First-principles data

| Formula | System | Method | Remark | net Ir GPC at 200 °C [atoms/nm²] | net Ir GPC at 300 °C [atoms/nm²] |
|---|---|---|---|---|---|
| thermal ALD growth of Ir on Ir(211) with the (η⁵-C5H5)Ir(CO)2 half-cycle followed by the CH3OH half-cycle | doses: 10 Pa for 2 s then 100 Pa for 10 s, with 5 s purges | a mean-field microkinetic model on optB88-vdW//rev-vdW-DF2 (worse than guessing on published processes) | this model missed its lab check; every site acts as a step edge in the model; the precursor already loosens a ligand as it lands; the model has no sink for the precursor's carbon, so any that stays limits growth; no growth of Ir, with solid C favoured; that may be false, as this functional puts deposition too far uphill | 0.00 | 0.00 |